Calculated properties

compound; symmetry; system; theory; result
AgMn₇O₁₂; Im3̄; -; r2SCAN+U; "field gradient Vzz (Ag) 0.00 ×10²¹ V/m²; field gradient Vzz (O) -8.62 ×10²¹ V/m²; field gradient's asymmetry (O) 0.65; quadrupole coupling size (O) 5.34 MHz; highest NQR line (O) 1.50 MHz"
Ta₆RhIr₅; Immm; -; r²SCAN; "interband ε2 (3 eV) 26; interband ε2 (5 eV) 14"
LaAuZn; Pnma; -; r²SCAN; resistivity times mean free path along worst axis 28.1 ×10⁻¹⁶ Ω m²
La₄BiSe₃; I4/mmm; -; r2SCAN+rVV10; "field gradient Vzz (Bi) 4.45 ×10²¹ V/m²; field gradient's asymmetry (Bi) 0.00; quadrupole coupling size (Bi) 45.4 MHz; highest NQR line (Bi) 7.57 MHz"
RhZnIn₂; P6₃/mmc; -; r²SCAN; "unscreened plasma energy of free electrons 5.14 eV; least unscreened plasma energy over polarisations 3.80 eV; lowest plasmon 12.90 eV; sunlight absorbed by an opaque piece 46 %; daylight through a 10 nm film 23 %; width of hyperbolic range 0.00 eV"
ScNi₄Cd; F4̄3m; -; r²SCAN; "wavelength (dip in reflectance) 410 nm; reflectance (dip in reflectance) 43 %"
Ca2Ir2Zn3Sn; Cm; 193Ir Mössbauer spectrum; r²SCAN; mean isomer shift against Ir metal 0.69 mm/s
Ba₂InSe₄; P1̄; -; r2SCAN+rVV10; electron effective mass 0.75 m_e